aqueous [Ta(C4H3O6)(OH)4]²⁻, octahedral, singlet, ligand bound by 1 alcohol O and 1 carboxyl O, protonated at alcohol O; ligand, in any protonation state: L-tartrate | ωB97M-V/SMD//B3LYP-D4 with 12 explicit outer waters | Σq_IAO(outer H2O) -0.44 e
amorphous gallium-zinc oxide (1:1 Ga:Zn), Zn atom (bonded to 4 O; 3.92 Å from the defect) at interstitial H (charge -1; as H on metal; nearest metals Zn at 1.6 Å, Zn at 1.8 Å, Ga at 2.9 Å, Zn at 3.2 Å and Zn at 3.3 Å) | HSE06 on r2SCAN geometries (remark: such values missed their lab check; a learned potential made the glass; usually not the lowest form at this charge) | ⁶⁷Zn C_Q 16.5 MHz
freestanding (0001)-oriented film of wurtzite AlN (P63mc, 6 cation layers thick), 2×2 cell, with 1 × (Cl⁻ added on the positive face and H⁺ added on the negative face) per 33 Å² cell, faces named by its polarization as cut | r2SCAN+rVV10 (remark: not checked against measurements; the film left that phase as it relaxed, and what it became depends on the search; sensitive to the arrangement of H) | E_vac at the face with positive polarisation charge referenced to E_vac at the face with negative polarisation charge 3.99 eV
Ir(EtCp)(cod) adsorbed on Ir(211) precovered with 7.7 NH per nm², 1.82 nm² cell, cod: 1,5-cyclooctadiene | rev-vdW-DF2 (remark: an adsorbed state may be short-lived) | net Bader charge of the adsorbate -0.04 e | adsorption-induced work function change 0.15 eV | harmonic ν_max of the adsorbate 3151 cm⁻¹
Al(CH3)2Cl* ⟶ Al(CH3)Cl* + CH3* on Al/Ir-terminated IrAl(110) with an F areal density of 9.8 atoms per nm², 1.02 nm² of surface per periodic cell | harmonic transition-state theory on r2SCAN+rVV10//rev-vdW-DF2 (remark: the same calculation in rev-vdW-DF2 missed its lab check on clean surfaces' barriers; the surface itself rearranges; the layer rearranges into a higher form than its reference, and a lower one may exist; an adsorbed state may be short-lived; it may split as it lands; the layer has a lower arrangement that the search missed; the barrier may be too high, as the path starts above the reactants' lowest state; the saddle has no imaginary mode on a rigid slab; the search may have missed a lower arrangement of the layer; may include a further rebuilding of the surface; an earlier saddle may be higher; may be too fast, as any rise to the separated fragments isn't counted; further bonds break past the saddle) | log10 of the forward rate coefficient in s⁻¹ at 200 °C 7.9 | log10 of the forward rate coefficient in s⁻¹ at 300 °C 8.8 | log10 of the forward rate coefficient in s⁻¹ at 400 °C 9.4
α-cristobalite SiO2(101) surface with 4.9 single silanol groups per nm², band of the Si-O stretch of OH bonded to Si (mixed with the bend of OH bonded to Si; motion of the slab's own bonds; 7 modes per cell) at the reacting site before the step O-H* + Si(nPr)(OMe)3 → O-Si(OMe)3* + C3H8, cell covering 1.6 square nanometres | r2SCAN+rVV10 (remark: such values missed their lab check in r2SCAN+rVV10) | intensity-weighted harmonic frequency ΣI_iω_i/ΣI_i 918 cm⁻¹ | harmonic frequency of the deuterated isotopologue (D replacing H) 879 cm⁻¹
Ge DB (Ge_2Si back-bonded) near SiO2/relaxed Si0.25Ge0.75(001), 0.5 Å into the Si0.25Ge0.75 from interface 2, total charge 0, reaction: Ge• + H2O → Ge-OH + H | RPBE (remark: one path at one site in one model; the released atom ends up bonded, not free; an end point may not be fully relaxed; more than one step, with one saddle converged; not checked against measurements) | TS energy referenced to the separated reactants, neutral dangling bond and gas-phase H2O 2.04 eV
gaseous GaH2(hmds), name: (bis(trimethylsilyl)amido)dihydridogallium | ωB97M-V//ωB97X-D3(BJ) | vertical ionization potential 8.82 eV
otherwise H-covered InN(000-1), reaction C2H5* + H* → C2H6(g) (recombinative desorption) at two neighbouring top atoms (N-C2H5 and N-H), H on three top atoms in four, 1.30 nm² cell | HSE06-D3(BJ)//r2SCAN+rVV10 (remark: r2SCAN+rVV10 missed its lab check on barriers; a spin crossing wasn't calculated) | ΔE‡_overall, largest rise from any state to a subsequent one, desorption step included 4.09 eV
gas-phase dissociative electron attachment e⁻ + GeMe3(dmp) → GeMe2(dmp)⁻ + CH3, dmp: 3-dimethylaminopropyl | ωB97M-V//ωB97X-D3(BJ) (remark: not checked against measurements) | 0 K thermochemical threshold energy 2.13 eV
a single Rh adatom at a B step (with a triangular microfacet) of Pd(111) | transition-state theory on r2SCAN+rVV10 with PBEsol's prefactor (remark: this method missed its lab check on barriers; the adatom is metastable, as it's lower once it enters or rearranges the surface; the slab's magnetism may be an artefact; the prefactor is assumed, and may be tenfold off; only a scale, as the barrier is under 3 kT) | push-out rate per path for descending the step at 100 °C 1.5e+11 s⁻¹ | push-out rate per path for descending the step at 250 °C 3.3e+11 s⁻¹ | push-out rate per path for descending the step at 400 °C 5e+11 s⁻¹
amorphous indium-zinc oxide (1:1 In:Zn), O atom (bonded to 1 In and 3 Zn; 2.90 Å from the defect) at an O vacancy (charge +2; the missing O was bonded to 1 In and 2 Zn; nearest metals Zn at 2.0 Å, In at 2.1 Å, Zn at 2.4 Å, Zn at 3.4 Å and Zn at 3.4 Å) | DFT-r2SCAN (remark: not checked against measurements; a learned potential made the glass; includes a lasting rearrangement of the glass; without the cell's charged background, about 0.2 eV higher per unit of positive charge; with the core hole its sign may differ) | initial-state O 1s core-level binding energy shift relative to the O average in the defect-free film 0.25 eV | defect-induced initial-state shift in the O 1s binding energy of the same atom 0.34 eV
zinc-blende ZnS(110) slab bearing two intact H2S, one SH and one H for every three surface Zn atoms, band of the torsion of SH2 bonded to Zn (one mode per cell) at the reacting site before the step S-H* + HfCl4 → S-HfCl3* + HCl, cell covering 1.2 square nanometres | rev-vdW-DF2 (remark: not checked against measurements) | per-cell infrared absorption intensity for light polarized normal to the surface 2.9 km/mol
polar orthorhombic ZrO2 (space group 29) with cation-site Ho at 6.25% and compensating O vacancies on 1.56% of the O sublattice, stress-free, one Zr30Ho2O63 SQS, monodomain, 1 = long axis, 3 = polarization direction with fluorite as the nonpolar reference | DFT-HSE06 (remark: not checked against measurements) | piezoelectric modulus e33 -1.22 C m⁻² | piezoelectric modulus e31 -1.60 C m⁻² | piezoelectric modulus e32 -1.65 C m⁻² | piezoelectric modulus e15 -0.25 C m⁻² | piezoelectric modulus e24 0.62 C m⁻²
an O vacancy in amorphous In-Ga-Zn oxide (In:Ga:Zn = 2:1:2), 27 sampled sites that can trap electrons, Fermi level at the conduction band minimum | DFT-HSE06 (remark: a learned potential made the glass; not checked against measurements) | fraction of sites with thermodynamically stable charge state 0 19 %
one Ga adatom on defective free-standing monolayer 1T-PtSe2 (one Pt vacancy) | RPBE on r2SCAN+rVV10 geometries (remark: not checked against measurements; a trap on the path costs more to leave; from below, a trap on the path costs more to leave; leaving the opening costs more) | penetration barrier from above, relative to the landing site 0.01 eV | penetration barrier from below, relative to the landing site 0.93 eV
BN (F-43m, #216), B-site vanadium, charge 0, spin 1, about Td symmetry, nucleus: B with 4 N at 1.52 to 1.58 Å, 2.61 Å from the atom with the most spin, mean of 12 alike | r2SCAN on HSE06 geometries | ¹¹B quadrupolar coupling constant CQ 0.35 MHz | net unpaired spin inside the atomic Voronoi polyhedron 0.011 electrons
Al3Sc (Pm-3m, #221), suspended (110)-oriented film, 1.3 nm in thickness,, conduction along [001] at 300 K, ordered array of 4.2 oxygen adatoms per nm² on the upper face of 9 atomic layers ending in aluminum on both sides | PBEsol on rescaled r2SCAN geometries (remark: not checked against measurements) | G_ball/W (ΔEF = -0.2 eV) 8.50 G₀/nm | G_ball/W (ΔEF = -0.1 eV) 8.55 G₀/nm | G_ball/W (ΔEF = +0.1 eV) 6.76 G₀/nm | G_ball/W (ΔEF = +0.2 eV) 6.81 G₀/nm
normal O site near the interface of an amorphous HfO2 film on amorphous In2O3, 0.0 Å into the amorphous HfO2 from interface 1, total charge +1, reaction: O-H → H on another O, sought towards the channel's middle | DFT-r2SCAN (remark: one path at one site in one model; the top is that of the reactants' approach, before the bond breaks; may include a change elsewhere in the stack; not checked against measurements) | activation energy of the forward reaction 0.20 eV | activation energy of the reverse reaction 0.76 eV
SiH3SiH2 on Si-terminated CoSi2(111) with 9.0 Cl atoms per nm² preadsorbed, 1.12 nm² of surface per periodic cell | r2SCAN+rVV10//rev-vdW-DF2 (remark: the same calculation in rev-vdW-DF2 missed its lab check on clean surfaces; the layer rearranges into a higher form than its reference, and a lower one may exist; an adsorbed state may be short-lived; may include a further rebuilding of the surface) | E_f (vs. SiH4(g), H2(g)) 0.32 eV
cubic Y2O3, Y-site Au, 24d site, 6-fold O coordination, mean distance 2.28 Å | DFT-HSE06 (remark: the carriers may be the host's own; a charge may not be stable; a further charge may be stable) | q_min (lowest stable charge state) -4 e
GeHI3 + HI → GeI4 + H2 (gas-phase protonolysis) | ωB97X-D3(BJ) | length of the newly formed Ge–I bond in the first product 2.47 Å | Mayer bond order of the new Ge-I bond in the first product 1.08 | first product's Hirshfeld charge on germanium 0.21 e | length of the hydrogen–hydrogen bond formed in the second reaction product 0.76 Å | H–H Mayer bond order (newly formed bond, second product) 1.00
clean (10-10) surface of β-Si3N4, Si atom (in Cl2Si; bonded to 2 Cl, and to 2 N of the surface) of reacted SiCl4 (split into Cl2Si (on N) and 2 × Cl (on Si)), 0.76 nm⁻² coverage | r2SCAN on r2SCAN+rVV10 geometries (remark: other products may be lower) | Bader atomic charge q(Si) in the electronic ground state 2.98 e | Bader charge on core-ionised Si, counting the hole's positive charge 2.69 e | adsorbate's uptake of Bader electrons in response to core ionisation (overstates the charge transfer) 0.58
interstitial H in non-crystalline In-Si oxide of metal ratio In:Si = 14:1, realization no. 5 of the 152-atom cell | HISS (remark: a learned potential made the glass; not checked against measurements) | charge transition level ε(+1/-1) below the CBM using the lowest-energy site of each charge state (-1 state restricted to the hydride) -1.18 eV | thermodynamic (+1/-1) level measured downwards from the conduction band minimum, with the site optimized separately for each charge state -0.83 eV